{"formula": "reaction Ru(cymene)(chd)* → Ru(cyclo[C(CH(CH3)2)CHCHC(CH2)CHCH])(chd)* + H* on Ru(0001) precovered with 5.0 H per nm²", "case": "1.59 nm² cell, chd: 1,3-cyclohexadiene, cymene: p-cymene", "xc": "rev-vdW-DF2", "remark": "the search may have missed a lower arrangement of the layer", "breaking C-H bond distance at the TS [Å]": 1.41, "imaginary frequency of the transition state (magnitude, rigid slab) [cm-1]": 790, "net adsorbate charge at the transition state from Bader analysis [e]": -0.14, "ZPE(TS) − ZPE(reactant state) [eV]": -0.12}